DFT results

NiPtSi2 in Pmn21, In_Si (site 2 of 2), 6.25% In doping; PBEsol; a-axis length 3.494 Å; lattice parameter b 5.389 Å; unit cell dimension c 5.827 Å; average distance from the dopant site to its 8 nearest neighbors 2.664 Å; volumetric strain based on volume per atom 1.986 %